## MgMnSi in P4/nmm
LDA results
DOS near EF (about ±0.4 eV): 0.604 states/eV per atom
spin polarization near EF: -5.31 %
highest spin magnetic moment among all atomic sites: 1.626 μ_B